## bare TiN(100) surface, reaction Ru(chd)(CO)3 → C9H7O3Ru* + H* (by C-H scission, on the surface's metal atoms; Ru(chd)(CO)3 = tricarbonyl(1,3-cyclohexadiene)ruthenium) at a full inhibitor layer of ethanol (bound by EtOH → C2H5O* + ½ H2; 6.7 per nm²), A = 1.78 nm², P = 10 Pa
transition-state theory on r2SCAN+rVV10 results
remark: not checked against measurements; from a constrained structure, not a true saddle; its electronic state is in doubt; the final products' energy is unknown; with estimated vibrations
log10(r_net / s⁻¹) per site at 150 °C, competing reactions neglected: -35.7
log10(r_net / s⁻¹) per site at 250 °C, competing reactions neglected: -29.2
log10(r_net / s⁻¹) per site at 350 °C, competing reactions neglected: -24.8

## bare Ru(0001), reaction Ni(dmap)2 → Ni(dmap)* + dmap* (Ni(dmap)2 = bis(1-dimethylamino-2-propoxo)nickel), 1.57 nm² cell, gas at 10 Pa
transition-state theory on r2SCAN+rVV10 results
remark: this method missed its lab check on sticking probabilities; the adsorbed molecule has a nearly broken bond; the saddle may be that of another motion
log10(r_net / s⁻¹) per site at 150 °C, competing reactions neglected: 4.2
log10(r_net / s⁻¹) per site at 250 °C, competing reactions neglected: 4.1
log10(r_net / s⁻¹) per site at 350 °C, competing reactions neglected: 3.9
log10(r_net / s⁻¹) per site at 450 °C, competing reactions neglected: 3.7

## a-HfO₂ slab with 6.7 surface OH per nm², reaction O-H* + HfCl4 → O-HfCl3* + HCl at a full inhibitor layer of phenylphosphonic acid (bound by PhPO3H2 + OH* → PC6H5O3* + H* + H2O; 3.3 per nm²), 1.19 nm² surface unit cell
HSE06-D3(BJ)//r2SCAN+rVV10 results
remark: not checked against measurements; one patch of a glass that a learned potential made
adsorbed-product state energy with respect to the isolated reactants: -0.79 eV
ΔE_rxn (separated reactants → separated products): -1.04 eV

## methylated amorphous SiO2 (a model of SiOCH), with 2.8 Si-CH3 and 1.4 OH per nm², reaction CCTBA → Co2(CO)5(C6H10)* + CO (CCTBA = dicobalt hexacarbonyl tert-butylacetylene) at a full inhibitor layer of (dimethylamino)trimethylsilane (bound by SiMe3(NMe2) + H* → SiC3H9* + C2H7N; 0.7 per nm²), 1.45 nm² cell, gas at 10 Pa
transition-state theory on rev-vdW-DF2//r2SCAN+rVV10 results
remark: not checked against measurements; its electronic state is in doubt; one patch of a glass that a learned potential made; the slab may have a lower form; with estimated vibrations
log10(r_net / s⁻¹) per site at 150 °C, competing reactions neglected: -24.8
log10(r_net / s⁻¹) per site at 250 °C, competing reactions neglected: -20.8
log10(r_net / s⁻¹) per site at 350 °C, competing reactions neglected: -18.0

## W(110) (clean surface), reaction [C5H7O2]* + WF6 → F* + [C5H7O2]WF5* at a full inhibitor layer of acetylacetone (enol) (bound by Hacac → C5H7O2* + ½ H2; 2.7 per nm²), A = 1.48 nm², P = 10 Pa
transition-state theory on r2SCAN+rVV10 results
remark: not checked against measurements; the adsorbed precursor is ionized, so this holds only at about one per cell; the product can fall back, so it assumes a further step that takes 1 s; with estimated vibrations
log10(r_net / s⁻¹) per site at 250 °C, competing reactions neglected: -11.9
log10(r_net / s⁻¹) per site at 400 °C, competing reactions neglected: -12.1
log10(r_net / s⁻¹) per site at 550 °C, competing reactions neglected: -12.2